Computed values

orthorhombic NiLaGe₂ [Cmcm, orthorhombic], (001) facet, 4.2-Å-thick slab by r2SCAN+rVV10 => work function 3.8 eV